DFT results

Formula, Symmetry, Case, Method, Remark, Result
Ni₃Si (trinickel silicide), Pm3̄m, "F bound to the Ni vacancy, F next to 1 Si and 2 Ni", PBEsol on rescaled r²SCAN geometries, not checked against measurements, "binding energy of interstitial fluorine to the vacancy excluding ZPE (positive for attraction) 2.36 eV; F–vacancy binding energy (relative to interstitial F, positive for attraction, with r2SCAN ZPE correction) 2.39 eV"
RuSi (ruthenium monosilicide), Pm3̄m, "F bound to the Si vacancy, F next to 8 Ru and 6 Si", PBEsol on rescaled r²SCAN geometries, not checked against measurements, "binding energy of interstitial fluorine to the vacancy excluding ZPE (positive for attraction) 3.11 eV; F–vacancy binding energy (relative to interstitial F, positive for attraction, with r2SCAN ZPE correction) 3.15 eV"
TiAlN₂, I4₁/amd, "F bound to the N vacancy, F next to 3 Al and 3 Ti", DFT (r2SCAN), not checked against measurements, binding energy of interstitial fluorine to the vacancy excluding ZPE (positive for attraction) 5.84 eV; interstitial F–vacancy binding energy including zero-point energy (positive = attractive) 5.86 eV
Ta₂N (ditantalum nitride), P3̄1m, "F bound to the N vacancy, the lowest of the inequivalent N sites, F next to 4 Ta and 2 N", PBEsol on rescaled r²SCAN geometries, not checked against measurements; includes the vacancy's move to another kind of site, "binding energy of interstitial fluorine to the vacancy excluding ZPE (positive for attraction) 0.79 eV; F–vacancy binding energy (relative to interstitial F, positive for attraction, with r2SCAN ZPE correction) 0.79 eV"
Co (cobalt), Fm3̄m, "F at a vacancy trap site, ferromagnetic, F next to 9 Co", PBEsol on rescaled RPBE geometries, not checked against measurements, "binding energy of interstitial fluorine to the vacancy excluding ZPE (positive for attraction) 2.65 eV; vacancy trapping energy of interstitial fluorine (ZPE from RPBE, positive if trapping is favorable) 2.70 eV"
Al3Sc, Pm-3m, "F trapped at a vacancy of Al, F next to 1 Al and 2 Sc", DFT (r2SCAN), not checked against measurements, binding energy of interstitial fluorine to the vacancy excluding ZPE (positive for attraction) 1.21 eV; interstitial F–vacancy binding energy including zero-point energy (positive = attractive) 1.21 eV
Ni₃Al (trinickel aluminide), Pm3̄m, "F bound to the Ni vacancy, F next to 1 Al and 2 Ni", RPBE on rescaled r²SCAN geometries, "not checked against measurements; run without spin, though r2SCAN would give the crystal moments", "binding energy of interstitial fluorine to the vacancy excluding ZPE (positive for attraction) 2.33 eV; F–vacancy binding energy (relative to interstitial F, positive for attraction, with r2SCAN ZPE correction) 2.37 eV"
Ru (ruthenium), P6₃/mmc, "F at a vacancy trap site, F next to 3 Ru", PBEsol on rescaled r²SCAN geometries, not checked against measurements, "binding energy of interstitial fluorine to the vacancy excluding ZPE (positive for attraction) 4.53 eV; F–vacancy binding energy (relative to interstitial F, positive for attraction, with r2SCAN ZPE correction) 4.58 eV"